Calculated properties

According to DD-RSH-CAM, interstitial Ti in 2H-tungsten diselenide (#194) (remark: a lower state may be missing; a less sure level; a charge may not be stable; this method missed its lab check on levels) has a ZPL energy for hole capture by the +1 charge state of 1.25 eV, a structural relaxation energy after a defect of charge +1 captures a hole of 0.06 eV, a PL peak position for radiative hole capture by the +1 charge state of 1.19 eV and an emission linewidth at 300 K for hole capture by the +1 charge state of 0.13 eV.
According to r2SCAN+rVV10, the reaction HfCpCl3 → C5H4Cl3Hf* + H* (by C-H scission; HfCpCl3 = trichloro(cyclopentadienyl)hafnium) at a full inhibitor layer of acetic acid (bound by AcOH → C2H3O2* + ½ H2; 7.6 per nm²), less one molecule per cell, on bare Ru(0001) (1.57 nm² cell) has a Bader partial charge on the reacting C atom in the transition-state structure of -0.28 e and a Bader partial charge on the reacting H atom in the transition-state structure of -0.01 e.
At the scalar-relativistic ωB97M-V level, an isolated system of one neutral argon atom and one neutral iodine atom (lowest electronic state found, relative to the separate atoms) (remark: not checked against measurements) shows an E_int at R = 0.6 Å of 1000.7 eV, an E_int at R = 0.7 Å of 603.2 eV, an E_int at R = 0.8 Å of 386.9 eV, an E_int at R = 0.9 Å of 260.3 eV, an E_int at R = 1 Å of 179.7 eV and an E_int at R = 1.1 Å of 125.5 eV.
According to r2SCAN-D4/SMD//B3LYP-D4, OH⁻-mediated Si–O bond scission in the SiO₂ model cluster SiF₃-OSiF₃ in water (3 further explicit waters, etchant at 1 mol/L, associative path) (remark: this method missed its lab check) has a ΔG(separated reactants → reactant complex) at 25 °C of 40.1 kJ mol⁻¹, a free energy of the adduct intermediate relative to the isolated reactants at 25 °C of -96.8 kJ mol⁻¹, a ΔG_TS2 relative to the free reactants (Si-O breaking, T = 25 °C) of -54.9 kJ mol⁻¹ and a free energy of the product complex with respect to the isolated reactants at 25 °C of -96.7 kJ mol⁻¹.
At the optB86b-vdW level, a parallel bilayer of MoSi2N4 sliding from AbBcBbA BcCaCcB to AbBcBbA CaAbAaC stacking (sites lettered from the bottom, anions in capitals) (remark: not checked against measurements; sensitive to the choice of valence shells) shows an interlayer binding energy of 26.75 meV/Å^2, an interlayer slip barrier of 11.58 meV per unit cell, an energy barrier per unit area for interlayer sliding of 1.587 meV/Å^2 and a maximum interlayer shear stress of 474 MPa.
According to LAK on r2SCAN geometries, an O atom (bonded to 3 In; 3.42 Å from the defect) at an O vacancy holding one H (charge +1; as H on metal; the missing O was bonded to 4 In; nearest metals In at 2.2 Å, In at 2.2 Å, In at 2.5 Å, In at 3.1 Å and Zn at 3.4 Å) in a-InGaZnO (In:Ga:Zn = 10:1:1) (remark: such values missed their lab check; a learned potential made the glass) has a ¹⁷O quadrupole coupling constant (C_Q) of 5.80 MHz.
At the LAK on r2SCAN geometries level, a Zn atom (bonded to 4 O; 3.58 Å from the defect) at an O vacancy holding one H (charge -1; as H on metal; the missing O was bonded to 1 Ga and 2 Zn; nearest metals Zn at 1.9 Å, Ga at 2.0 Å, Zn at 2.1 Å, Ga at 2.6 Å and Zn at 2.9 Å) in amorphous InGaZnO4 (remark: such values missed their lab check; a learned potential made the glass; metals trap two of the electrons, and in HSE06 such forms are almost never as stable as charge +1; includes a lasting rearrangement of the glass) shows a C_Q (e²qQ/h) of ⁶⁷Zn of -19.2 MHz.
According to ωB97M-V/SMD//B3LYP-D4, the aqueous cleavage of the Si-N bond of Si(NH2)3-NHSi(NH2)3 (a cluster model of silicon nitride) by OH⁻ (3 further explicit waters, etchant at 1 mol/L, associative path) (remark: this method missed its lab check) has a Gibbs energy of the fourth transition state relative to the separated reactants (Si-N breaks and 2 H transfers, 25 °C) of 67.6 kJ/mol and a free energy of the product complex with respect to the isolated reactants at 25 °C of -18.5 kJ mol⁻¹.
According to DFT-PBEsol, the band of the O-H stretch of hydrogen-bonded OH bonded to Si (the lower in wavenumber of 2 such; one mode per cell) at the reacting site before the step O-H* + Hf(NEtMe)4 → O-Hf(NEtMe)3* + HNEtMe on OH-terminated amorphous SiO₂ (4.1 OH nm⁻²) (1.5 nm² cell) (remark: not checked against measurements; one small patch, and a learned potential made the glass; rough, from few k-points) has an absolute IR intensity A per cell (E ∥ surface, both directions summed) of 2600 km/mol.
At the DFT-r2SCAN level, a Ti–S defect pair (Ti(Si)–S(C)) in 4H-silicon carbide (#186) (4H polytype, charge 0, C3v symmetry, atom: the defect's S, with 3 Si and 1 Ti as neighbours) shows an Einstein wavenumber ν̃_E in the stiffest direction with the remaining atoms held fixed of 412 cm⁻¹, a middle principal Einstein frequency of the atom with the rest of the lattice held fixed of 407 cm⁻¹ and an Einstein wavenumber along the softest principal axis (all other atoms fixed) of 395 cm⁻¹.
According to HSE06 on r2SCAN+rVV10 geometries, a free-standing (111) film of 3 cation layers cut from polar orthorhombic (Pca21) ZrO2 (polar axis c, with 4 × (O replaced by 2 F) on each face per 46 Å² cell) (remark: not checked against measurements; it may have no barrier to the lower form; only metastable; the k-mesh can miss a band edge) has a bulk-referenced electron affinity (positive polarization face) of 4.64 eV and an electron affinity E_vac − EC (bulk EC, surface with negative bound polarization charge) of 5.22 eV.
According to transition-state theory on r2SCAN+rVV10 (no better than guessing on published processes), the initial uptake of bis(ethylcyclopentadienyl)ruthenium after the inhibitor (diethylamino)trimethylsilane (100 Pa; a full layer wherever it stays) on bare Cu(111) versus methylated amorphous SiO2 (a model of SiOCH), with 2.8 Si-CH3 and 1.4 OH per nm² (precursor at 10 Pa) (remark: this method missed its lab check on sticking probabilities; first steps on ideal surfaces, not a film's selectivity; one patch of a glass that a learned potential made; the limits are for a further step that takes 1 s or no time; the slab may have a lower form; this approach missed its lab check on selectivity; uptake on Cu(111) may be too high) has a lower limit of log10 of the uptake-rate ratio Cu(111)/SiOCH at 150 °C of 25.5 and an upper limit of log10(R_Cu(111)/R_SiOCH) for uptake at 150 °C of 27.9.
At the r2SCAN+rVV10 level, the band of the Si-Si stretch of Si bonded to C, two O and Si (mixed with the motion of the slab's own bonds; one mode per cell) at the reacting site after the step Si-H* + Si(nPr)(OMe)3 → Si-Si(nPr)(OMe)2* + MeOH on 2×1-reconstructed (100) face of silicon with one hydrogen atom chemisorbed on every dimer atom (1.2 nm² cell) (remark: the product may have lower forms) shows an average length of the stretching bonds of 2.353 Å, a longitudinal interatomic force constant (Cartesian IFC) of the bond of 8.7 eV/Å² and a fraction of the band's vibrational character from the assigned motion of 47 %.
At the HSE06 on r2SCAN geometries level, Ge-substituted GaAs (F-43m, 3.7% Ge occupancy on the As site, 8.1×10²⁰ cm⁻³) (periodic array of neutral dopants, at the undoped r2SCAN lattice, no spin-orbit coupling) (remark: not checked against measurements) shows a hole–dopant scattering potential (rms matrix element × cell volume) for states 0.64 Å⁻¹ apart and 0.34 eV from the band edge of 60 eV Å³.
According to r2SCAN + SOC, NiAs-type PtBi (P63/mmc) (remark: not checked against measurements) has an a-axis Drude plasma energy squared of 45.1 eV² and a cc component of the squared intraband plasma frequency, (ħω_p,cc)² of 33.6 eV².
At the LDA on r2SCAN+rVV10 geometries level, Nb on the Ti site at the 180° ferroelectric domain wall on the (110) plane in tetragonal PbTiO₃ (with a and b clamped to SrTiO3, charge +1, defect at (0.5, 0.5, 0.5) of the non-polar parent's cell, one defect per 91 Å² of wall) (remark: not checked against measurements; may not be converged with the cell's length) shows an energy barrier for moving the defect-free domain wall over the same wall area of 0.373 eV.